Calculated properties

pristine (100) surface of TiN, reaction Mo(cht)(CO)3 → C10H7MoO3* + H* (by C-H scission, on the surface's metal atoms; Mo(cht)(CO)3 = tricarbonyl(cycloheptatriene)molybdenum) at a full inhibitor layer of pyridine (bound by pyridine → C5H4N* + ½ H2; 4.5 per nm²), 1.78 nm² supercell, gas pressure 10 Pa by transition-state theory on optB88-vdW//r²SCAN+rVV10 (remark: not checked against measurements; a higher saddle may lie on the way; other bonds change too; with estimated vibrations) -> log10(k_−1/s⁻¹) for the reverse step at 250 °C -3.5